V5Si4O13F2 [P1] | r2SCAN+rVV10 | energy of formation -2.85 eV per atom
TiMo4Ga2 [Pmmm, orthorhombic] | r²SCAN | energy of formation -0.25 eV per atom
Sr2LaO3 [P63/mmc, hexagonal] | r²SCAN | energy of formation -2.97 eV per atom
Cs2MgGe4 [Cmcm, orthorhombic] | r²SCAN | energy of formation -0.23 eV per atom
Ti2C [Pn-3m, cubic] | r²SCAN | energy of formation 0.15 eV per atom
AlB [R-3m, rhombohedral] | r²SCAN | energy of formation 0.01 eV per atom
Fe3Co3Zn2 [R-3m] | r²SCAN | energy of formation -0.07 eV per atom
LiBa3Sc2InSb2O5 [I-4m2, tetragonal] | r2SCANh | energy of formation -2.54 eV per atom
V3CoNi2Si3 [P21/c] | r²SCAN | energy of formation -0.59 eV per atom
LiVCo2 [Fm-3m, cubic] | r²SCAN | energy of formation 0.08 eV per atom
Al3CO2 [P1, triclinic] | r2SCAN+rVV10 | energy of formation -1.85 eV per atom
PdGeSb2S6 [P-1, triclinic] | r2SCAN+rVV10 | energy of formation -0.33 eV per atom
Li3Sc5W12Si16 [P1, triclinic] | GGA-PBEsol | energy of formation -0.51 eV per atom
CaIr2As2 [I4/mmm, tetragonal] | r²SCAN | energy of formation -0.63 eV per atom
Ba3Sr4La3Gd3NiTe12 [P1, triclinic] | r²SCAN | energy of formation -1.75 eV per atom
Nb2Rh2B3 [Pc, monoclinic] | r²SCAN | energy of formation -0.66 eV per atom